Computed values

AsP5 [Cm] | HSE06+D3(BJ) | calculated band gap Eg: 0.74 eV
beta-beryllium oxide, Se_Be, 1 out of 16 | hybrid DFT (HSE06) | ΔE_sub: 10.75 eV
PtPdNi2Si3Ge [Pm] | MACE-MPA-0 (machine-learned potential) | GH: 67.06 GPa | Young's modulus (Voigt–Reuss–Hill average): 176.1 GPa | Γ-point frequency of the computational cell's topmost phonon branch: 373.1 1/cm | energy relative to the composition-weighted average of PtPdNi2Ge4 and PtPdNi2Si4 in their Pm forms: -2.518 meV/atom | Poisson's ratio (Voigt–Reuss–Hill average): 0.313 | polycrystalline longitudinal sound velocity: 5.352 km/s
Ti2In [Cmcm], (010) surface, 14.4 Å film | DFT (r2SCAN) | WF: 4.20 eV
Li4Ge2S5O [Cm] | hybrid DFT (HSE06) | hole effective mass (harmonic mean over directions): 0.849 mₑ | energy relative to the composition-weighted average of Li2GeO3 and Li2GeS3 in their Imm2 forms: 91.02 meV/atom
W2RuCuAl4 [Pmm2], Si substituting for Al (next to 6 Al, 2 Cu and 4 W), 1 in 16 | r2SCAN+SOC | mean density of states in a window of roughly ±0.4 eV centred on EF: 0.450 states/eV per atom
In2Ga3BAs6 [Pm] | MS2 (remark: doubtful: it includes the strain energy of another functional's geometry) | ΔEf: -0.13 eV atom⁻¹
Sc5Co2 [C2/c] | r2SCAN+rVV10 | mean density of states in a window of roughly ±0.4 eV centred on EF: 1.060 states/eV per atom
Y3Ag2Al [P-3m1] | TM (remark: doubtful: it includes the strain energy of another functional's geometry) | ΔEf: -0.32 eV atom⁻¹
Zr6CuAs2(10-10) surface [P-62m], film thickness 19.2 Å | DFT (r2SCAN) | average nearest-neighbor distance: 2.740 Å | slab thickness between the outermost nuclei: 17.61 Å | min. internuclear distance: 2.593 Å
Yb2OS2 [P21/c], (010) surface, 6.7 Å film | GAM (remark: 4f levels left out) | calculated band gap Eg: 2.38 eV
SrCaAg2 [P4/mmm], (110) surface, 10.6 Å film | hybrid DFT (HSE06) | calculated band gap Eg: 0.00 eV
ordered PtSe1.5Te0.5, ultrathin sheet | rVV10 | ionisation energy: 5.26 eV
FeCo2Ga [Fm-3m], Sn substituting for Co, 1 in 16 | DFT (r2SCAN) | mean density of states in a window of roughly ±0.4 eV centred on EF: 0.328 states/eV per atom | spin polarization near EF: -4.27 % | total spin moment ms of the cell: 43.82 Bohr magnetons | highest spin magnetic moment among all atomic sites: 3.070 Bohr magnetons
VAl12 [Im-3], neutral Al interstitial, 52-atom cell, Al-rich | AM05 (remark: doubtful: it includes the strain energy of another functional's geometry) | energy of formation: 1.68 eV
CrPO5 [Cc], Mo_Cr, 1 out of 4 | DFT (PBEsol) | calculated energy gap between occupied and unoccupied states: 0.049 eV
PtV2S6 [C2/m], sheet, 2 layers | MGGAC | mean density of states in a window of roughly ±0.2 eV centred on EF: 0.161 states/eV per atom
Ba2NbMoO6 [Fm-3m], Sc_Mo, 1 out of 4 | hybrid DFT (HSE06) | mean density of states in a window of roughly ±0.4 eV centred on EF: 0.005 states/eV per atom | total spin moment ms of the cell: 9 Bohr magnetons | highest spin magnetic moment among all atomic sites: 1.835 Bohr magnetons
AlSiO3(10-10) surface [P-31m], film thickness 4.1 Å | hybrid DFT (HSE06) | calculated smallest direct gap: 4.392 eV
α-yttrium disilicate [P-1], neutral V_O (site 4 of 14), periodic cell with 44 atoms | PBE0 | calculated largest gap near EF: 4.775 eV | calculated energy gap between occupied and unoccupied states: 4.775 eV
VAlF5 [Immm], (001) surface, 3.8 Å film | r2SCAN+D3(BJ)-ATM (remark: doubtful: it includes the strain energy of another functional's geometry) | surface formation energy: 1.27 J m⁻²
ordered Hf0.75Zr0.25O2 [Amm2], neutral V_O (site 5 of 6), periodic cell with 24 atoms | B1WC | calculated largest gap near EF: 3.179 eV | calculated energy gap between occupied and unoccupied states: 2.306 eV
Ga5N2PAs2 [R3m], S_As (site 2 of 2), 1 out of 8 | MACE-MPA-0 (machine-learned potential) | ΔE_sub: -0.82 eV
Hf3Sb [P1], As substituting for Sb, 1 in 8 | hybrid DFT (HSE06) (remark: doubtful: it includes the strain energy of another functional's geometry) | ΔE_sub: -0.92 eV